DFT results

Na4Sc3VSe8 (R-3m) by DFT (r2SCAN) -> average Bader charge of Na 0.86 e, average Bader charge of Sc 1.82 e, average Bader charge of V 1.47 e, average Bader charge of Se -1.29 e
Ho4Te3S4 (C2/m) by r2SCAN+rVV10 -> average Bader charge of Ho 1.91 e, average Bader charge of Te -0.81 e, average Bader charge of S -1.30 e
PtRh4Ti5 (P4/mmm) by DFT (r2SCAN) -> average Bader charge of Ti 1.42 e, average Bader charge of Rh -1.42 e, average Bader charge of Pt -1.42 e
CrAg7 (Fm-3m) by DFT (r2SCAN) -> average Bader charge of Cr 0.72 e, average Bader charge of Ag -0.10 e
InHfIr2 (I4/mmm) by DFT (r2SCAN) -> average Bader charge of Ir -1.26 e, average Bader charge of Hf 1.83 e, average Bader charge of In 0.68 e
RhCu6F12 (R-3) by r2SCAN+U -> average Bader charge of Cu 1.15 e, average Bader charge of Rh 1.65 e, average Bader charge of F -0.71 e
CuNiSc2 (P4/mmm) by DFT (r2SCAN) -> average Bader charge of Sc 1.49 e, average Bader charge of Ni -1.56 e, average Bader charge of Cu -1.42 e
RhSr2Si (R3m) by r2SCAN+rVV10 -> average Bader charge of Sr 0.91 e, average Bader charge of Rh -1.58 e, average Bader charge of Si -0.25 e
Au5GaSb (P4/mmm) by DFT (r2SCAN) -> average Bader charge of Au -0.27 e, average Bader charge of Ga 0.71 e, average Bader charge of Sb 0.62 e
ThKRbBr6 (P-31c) by r2SCAN+rVV10 -> average Bader charge of Rb 0.87 e, average Bader charge of K 0.85 e, average Bader charge of Th 2.47 e, average Bader charge of Br -0.70 e
PtCoV2 (P4/mmm) by DFT (r2SCAN) -> average Bader charge of V 0.98 e, average Bader charge of Co -0.34 e, average Bader charge of Pt -1.61 e
La2Cu4ZnGa3 (P-4m2) by DFT (r2SCAN) -> average Bader charge of La 1.53 e, average Bader charge of Cu -0.52 e, average Bader charge of Zn -0.10 e, average Bader charge of Ga -0.29 e
U2Tl3LiSe6 (C2/m) by r2SCAN+rVV10 -> average Bader charge of Li 0.91 e, average Bader charge of Tl 0.56 e, average Bader charge of U 1.93 e, average Bader charge of Se -1.08 e
ScI3 (R-3) by r2SCAN+rVV10 -> average Bader charge of Sc 1.80 e, average Bader charge of I -0.60 e
SnGa6 (P4/nbm) by DFT (r2SCAN) -> average Bader charge of Ga -0.05 e, average Bader charge of Sn 0.31 e
GaAg2La3 (P4/mmm) by DFT (r2SCAN) -> average Bader charge of La 1.26 e, average Bader charge of Ag -1.24 e, average Bader charge of Ga -1.31 e
C2H4N2O2 (P21/c) by r2SCAN+rVV10 -> average Bader charge of C 0.53 e, average Bader charge of H 0.31 e, average Bader charge of O -0.58 e, average Bader charge of N -0.58 e
AlRhPt2 (Cmmm) by DFT (r2SCAN) -> average Bader charge of Pt -0.99 e, average Bader charge of Rh -0.11 e, average Bader charge of Al 2.09 e
Au2Cu2Hf (R-3m) by DFT (r2SCAN) -> average Bader charge of Hf 1.82 e, average Bader charge of Cu -0.07 e, average Bader charge of Au -0.84 e
Sn3Rh2Ba2 (C2/m) by DFT (r2SCAN) -> average Bader charge of Ba 1.18 e, average Bader charge of Rh -0.97 e, average Bader charge of Sn -0.14 e
ZnMoV2 (P4/mmm) by DFT (r2SCAN) -> average Bader charge of V 0.71 e, average Bader charge of Mo -0.70 e, average Bader charge of Zn -0.71 e
C10H14O4 (C2) by r2SCAN+rVV10 -> average Bader charge of C 0.39 e, average Bader charge of H 0.04 e, average Bader charge of O -1.12 e
AmNaCs2F6 (Fm-3m) by DFT (r2SCAN) -> average Bader charge of Cs 0.91 e, average Bader charge of Na 0.91 e, average Bader charge of Am 2.23 e, average Bader charge of F -0.83 e
Rb2In7Bi (P-4m2) by DFT (r2SCAN) -> average Bader charge of Rb 0.73 e, average Bader charge of In -0.15 e, average Bader charge of Bi -0.42 e
Pt4Sc4La5 (I4/m) by DFT (r2SCAN) -> average Bader charge of La 1.05 e, average Bader charge of Sc 1.11 e, average Bader charge of Pt -2.43 e
RuHo2B6 (Pbam) by DFT (r2SCAN) -> average Bader charge of Ho 1.66 e, average Bader charge of Ru -0.01 e, average Bader charge of B -0.55 e
Gd3LaO4Cl4 (Amm2) by DFT (r2SCAN) -> average Bader charge of La 2.12 e, average Bader charge of Gd 2.14 e, average Bader charge of O -1.35 e, average Bader charge of Cl -0.79 e
Al2ZnTe2Se2 (C2) by r2SCAN+rVV10 -> average Bader charge of Zn 0.71 e, average Bader charge of Al 2.11 e, average Bader charge of Te -1.14 e, average Bader charge of Se -1.33 e
CsVO6S (Pbcm) by DFT (r2SCAN) -> average Bader charge of Cs 0.93 e, average Bader charge of V 2.30 e, average Bader charge of S 4.05 e, average Bader charge of O -1.21 e
Dy5Pd2In4 (Pbam) by DFT (r2SCAN) -> average Bader charge of Dy 1.41 e, average Bader charge of Pd -1.53 e, average Bader charge of In -1.00 e
C14H15ClHg2I2N2OS (P-1) by r2SCAN+rVV10 -> average Bader charge of N -1.31 e, average Bader charge of H 0.09 e, average Bader charge of Hg 0.65 e, average Bader charge of C 0.10 e, average Bader charge of O -1.34 e, average Bader charge of S 1.27 e
NpAc3O7 (Cmcm) by r2SCAN+U -> average Bader charge of Ac 2.27 e, average Bader charge of Np 2.67 e, average Bader charge of O -1.35 e